First-principles data

Calculations on tetragonal B₂Rh₅Sc₂Ti (space group P4/mbm) with DFT (r2SCAN) yield a density of 8.36 g/cm³, an energy above competing phases of -22 meV/atom, a cohesive energy of 6.17 eV/atom and a states at Fermi level of 0.21 per eV per atom.

Calculations on orthorhombic BaHgTe₂ (space group Pmc2₁) with r²SCAN+rVV10 yield a density of 6.58 g/cm³, an energy above competing phases of -4 meV/atom and a cohesive energy of 3.14 eV/atom.

Calculations on cubic Cr₃IrN (space group Pm3̄m) with DFT (r2SCAN) yield a density of 10.31 g/cm³, an energy above competing phases of 94 meV/atom, a cohesive energy of 4.83 eV/atom and a states at Fermi level of 0.59 per eV per atom.

Calculations on monoclinic BiLaOS₂ (space group C2/m) (spin polarisation off) with DFT (PBE) yield a density of 6.02 g/cm³ and a cohesive energy of 4.96 eV/atom.

With r²SCAN+U, we obtain for cubic F₆Hg₂LaMo (space group Fm3̄m) a density of 6.96 g/cm³ and an energy above competing phases of 170 meV/atom.

With DFT (r2SCAN), we obtain for monoclinic Ge₄Pt₃Y₄ (space group C2/m) a density of 9.39 g/cm³, a cohesive energy of 5.56 eV/atom and a states at Fermi level of 0.411 per eV per atom.

With r²SCAN+rVV10, we obtain for cubic Cs₃S₄Ta (space group P2₁3) a density of 4.09 g/cm³, an energy above competing phases of 29 meV/atom and a cohesive energy of 4.39 eV/atom.

In experiments on CeFeO3 (Pnma), the density is 6.827 g/cm³ (perovskite, from unit-cell volume). With r²SCAN+U, we obtain for orthorhombic CeFeO₃ (space group Pnma) a density of 6.77 g/cm³ and an energy above competing phases of 51 meV/atom.

With r²SCAN+U, we obtain for orthorhombic BaNiO₂ (space group Pmmm) a density of 6.15 g/cm³.

Calculations on triclinic K₂O₆Pd₃ (space group P1̄) with DFT (r2SCAN) yield a density of 5.23 g/cm³, an energy above competing phases of 67 meV/atom and a cohesive energy of 3.68 eV/atom.

Calculations on ScHfIr6B2 (space group P4/mmm) with DFT (r2SCAN) yield a density of 16.50 g/cm³, an energy above competing phases of 135 meV/atom, a cohesive energy of 7.24 eV/atom and a states at Fermi level of 0.41 per eV per atom.

With DFT (r2SCAN), we obtain for Li2Th3Sb2O4 (space group I4/mmm) a density of 8.29 g/cm³, an energy above competing phases of -14 meV/atom and a cohesive energy of 6.12 eV/atom.

With r²SCAN+U, we obtain for orthorhombic Mn₂O₄V (space group Imma) a density of 4.77 g/cm³ and an energy above competing phases of 9 meV/atom.

Calculations on cubic FeNb (space group Pm3̄m) with DFT (r2SCAN) yield a density of 8.45 g/cm³, an energy above competing phases of 91 meV/atom, a cohesive energy of 5.49 eV/atom and a states at Fermi level of 0.84 per eV per atom.

With r²SCAN+rVV10, we obtain for monoclinic CoLi₄Mn₂N₃ (space group C2) a density of 3.30 g/cm³, an energy above competing phases of 195 meV/atom and a cohesive energy of 3.69 eV/atom.

Calculations on Na2CoO3 (space group Cmc21) with r²SCAN+U yield a density of 3.02 g/cm³.

In the lab, GeO2 (phase not stated) shows a cohesive energy of 5.01 eV per atom (heats of formation). In the lab, GeO2 (rutile, P42/mnm) shows a density of 6.2777 g/cm³ (298 K, X-ray density). With DFT (PBE), we obtain for α-cristobalite GeO2 (space group P41212) a density of 3.66 g/cm³, an energy above competing phases of 7 meV/atom and a cohesive energy of 4.91 eV/atom.

With r²SCAN+rVV10, we obtain for WNBr3 (space group P-1) a density of 5.26 g/cm³, an energy above competing phases of 0 meV/atom and a cohesive energy of 4.10 eV/atom.

With DFT (r2SCAN), we obtain for UNi4Si (space group Cmmm) a density of 10.41 g/cm³, an energy above competing phases of -59 meV/atom, a cohesive energy of 5.27 eV/atom and a states at Fermi level of 0.79 per eV per atom.

With DFT (r2SCAN), we obtain for hexagonal BKO₄V (space group P6̄) a density of 3.14 g/cm³, an energy above competing phases of 105 meV/atom, a cohesive energy of 5.78 eV/atom and a states at Fermi level of 0.11 per eV per atom.

Experimentally, IrTe2 (P-3m1) has a density of 10.3 g/cm³ (X-ray density). Calculations on triclinic IrTe₂ with r²SCAN+rVV10 yield a density of 10.17 g/cm³, an energy above competing phases of 32 meV/atom, a cohesive energy of 4.51 eV/atom and a states at Fermi level of 0.29 per eV per atom.

With r²SCAN+rVV10, we obtain for Sr2As2O7 (space group C2/m) a density of 4.12 g/cm³, an energy above competing phases of 63 meV/atom and a cohesive energy of 5.00 eV/atom.

With r²SCAN+rVV10, we obtain for Ru3As4Te2 (space group Pnnm) a density of 8.48 g/cm³ and a cohesive energy of 4.57 eV/atom.

Calculations on tetragonal Co₂O₅S (space group I4₁/amd) with r²SCAN+U+rVV10 yield a density of 4.25 g/cm³ and an energy above competing phases of 54 meV/atom.

Calculations on LaMoO3 (space group Pnma) with DFT (r2SCAN) yield a density of 7.11 g/cm³, an energy above competing phases of 77 meV/atom and a cohesive energy of 6.43 eV/atom.

Calculations on hexagonal Al₃LuSe₆ (space group P622) with r²SCAN+rVV10 yield a density of 3.51 g/cm³, an energy above competing phases of 52 meV/atom and a cohesive energy of 4.42 eV/atom.

With DFT (r2SCAN), we obtain for cubic CoFe₂Ta (space group F4̄3m) a density of 11.28 g/cm³, an energy above competing phases of 67 meV/atom, a cohesive energy of 5.59 eV/atom and a states at Fermi level of 0.45 per eV per atom.

With DFT (r2SCAN), we obtain for tetragonal CuMnP (space group P4/nmm) a density of 5.68 g/cm³.

Calculations on scheelite-type CaF₄Zn with r²SCAN+rVV10 yield a density of 4.03 g/cm³, an energy above competing phases of 14 meV/atom and a cohesive energy of 4.68 eV/atom.

With r²SCAN+rVV10, we obtain for MgSiSe3 (space group P21) a density of 3.66 g/cm³ and a cohesive energy of 3.79 eV/atom.

With r²SCAN+U+rVV10, we obtain for V2OCl6 (space group C2/m) a density of 2.88 g/cm³ and an energy above competing phases of 17 meV/atom.

Calculations on monoclinic F₆FeMgNa (space group Pm) with r²SCAN+U yield a density of 3.26 g/cm³ and an energy above competing phases of 27 meV/atom.